r2SCAN+rVV10 run on InAsSe3 (P63mc) finished: density = 5.34 g/cm³, energy above competing phases = 77 meV/atom, cohesive energy = 3.09 eV/atom
r2SCAN+rVV10 run on Ni2S3 (Pmmn) finished: density = 3.94 g/cm³, cohesive energy = 4.11 eV/atom, states at Fermi level = 0.063 per eV per atom
DFT (r2SCAN) run on Ba3Ti2ReO12B2 (Ima2) finished: density = 5.80 g/cm³, cohesive energy = 6.40 eV/atom
DFT (r2SCAN) run on Be2Co3V (Cmcm) finished: density = 7.12 g/cm³, energy above competing phases = 34 meV/atom, cohesive energy = 4.63 eV/atom, states at Fermi level = 0.11 per eV per atom